{"formula": "Y2PtCu", "sg": "Pmn2_1", "xc": "r²SCAN", "resistivity–mean free path product along the worst axis [×10⁻¹⁶ Ω m²]": 21.6}
{"formula": "MgRuB", "sg": "Cmcm", "xc": "r²SCAN", "resistivity–mean free path product along the worst axis [×10⁻¹⁶ Ω m²]": 15.0}
{"formula": "Mg2Bi", "sg": "P4/nmm", "xc": "r²SCAN+rVV10", "resistivity–mean free path product along the worst axis [×10⁻¹⁶ Ω m²]": 20.7}
{"formula": "PdCuAl2", "sg": "P4/mmm", "xc": "r²SCAN", "resistivity–mean free path product along the worst axis [×10⁻¹⁶ Ω m²]": 14.0}
{"formula": "AuNbS2", "sg": "P-6m2", "xc": "r²SCAN", "resistivity–mean free path product along the worst axis [×10⁻¹⁶ Ω m²]": 273}
{"formula": "TaCuSi", "sg": "Imma", "xc": "r²SCAN", "resistivity–mean free path product along the worst axis [×10⁻¹⁶ Ω m²]": 49.2}
{"formula": "TaZn2", "sg": "P6_3/mmc", "xc": "r²SCAN", "resistivity–mean free path product along the worst axis [×10⁻¹⁶ Ω m²]": 31.5}
{"formula": "Mg3Rh4B2", "sg": "P2/m", "xc": "r²SCAN", "resistivity–mean free path product along the worst axis [×10⁻¹⁶ Ω m²]": 21.3}
{"formula": "AgAuTe4", "sg": "P2/c", "xc": "r²SCAN+rVV10", "resistivity–mean free path product along the worst axis [×10⁻¹⁶ Ω m²]": 643}
{"formula": "Zr2GaGe3", "sg": "Amm2", "xc": "r²SCAN", "resistivity–mean free path product along the worst axis [×10⁻¹⁶ Ω m²]": 33.5}
{"formula": "ScIrPtGa", "sg": "Pmmm", "xc": "r²SCAN", "resistivity–mean free path product along the worst axis [×10⁻¹⁶ Ω m²]": 17.8}
{"formula": "LaY2S4", "sg": "Cmcm", "xc": "r²SCAN", "resistivity–mean free path product along the worst axis [×10⁻¹⁶ Ω m²]": 139}
{"formula": "Ba6PtAu2S", "sg": "R3", "xc": "r²SCAN", "resistivity–mean free path product along the worst axis [×10⁻¹⁶ Ω m²]": 92.3}
{"formula": "Ce4Mo4Al7C3", "sg": "P-1", "xc": "r²SCAN", "resistivity–mean free path product along the worst axis [×10⁻¹⁶ Ω m²]": 36.1, "spin polarization of the current [%]": -34}
{"formula": "MnRhPdIn", "sg": "I-4m2", "xc": "r²SCAN", "resistivity–mean free path product along the worst axis [×10⁻¹⁶ Ω m²]": 34.5}
{"formula": "VMnP", "sg": "P-62m", "xc": "r²SCAN", "resistivity–mean free path product along the worst axis [×10⁻¹⁶ Ω m²]": 27.5, "spin polarization of the current [%]": -2}